CaPdSn in Pnma, (100) surface, ending in Ca over Sn by DFT (r2SCAN) -> tensile surface stress averaged over directions 0.8 N/m
Sr2Cu6P5 in No. 139, (101) face, Cu termination above P, P, Cu and Sr by DFT (r2SCAN) -> tensile surface stress averaged over directions 1.5 N/m
Zr5Sb3S in No. 193, (11-22) face, Sb termination above 2 Zr by DFT (r2SCAN) -> tensile surface stress averaged over directions 1.5 N/m
C15 ScAl2 in Fd-3m, (100) surface, ending in half a plane of Sc over 2 Al by DFT (r2SCAN) -> tensile surface stress averaged over directions 1.3 N/m